Formula	Symmetry	Functional	CoSi–CoAl mixing energy (Pm-3m endmembers as reference) [meV/atom]	Poisson's ratio (Voigt–Reuss–Hill average)	Speed of sound (longitudinal, polycrystalline) [km s⁻¹]	Shear sound speed (polycrystalline) [km s⁻¹]	Debye temperature derived from elastic moduli [K]
AlCo4Si3	#229	HSE06 hybrid DFT	-96.93	0.287	7.517	4.106	621.0